First-principles data

- Sc8C4Sb2AsP in Imm2: PBEsol volume 17 Å³ per atom
- L12 CrNi3 in Pm-3m: r2SCAN volume 11 Å³ per atom
- CuAgB2C8N8 in F-43m, #216: PBEsol volume 17 Å³ per atom
- Cr2Ir2C in C2/m, #12: SevenNet-l3i5 (machine-learned potential) volume 12 Å³ per atom
- CdHg4SSe4 in Imm2, #44: r2SCAN volume 29 Å³ per atom
- Ba2ThAg2Se5 in C2/m, #12: r2SCAN+D3(BJ) volume 29 Å³ per atom
- HgZnS2 in Pmc2_1, #26: r2SCAN+D3(BJ)-ATM volume 22 Å³ per atom
- NaRhS2 in P-3m1, #164: HSE06 volume 18 Å³ per atom
- IrCo3Ni in Cm, #8: PBEsol volume 11 Å³ per atom
- NaNi2In2 in P-1, #2: PET-OMat-S (machine-learned potential) volume 20 Å³ per atom
- Na5HCl4 in R-3m, #166: PET-OMat-S+D3(BJ) (machine-learned potential) volume 20 Å³ per atom
- V2Pd3 in P2_1/m, #11: PET-OMat-S (machine-learned potential) volume 15 Å³ per atom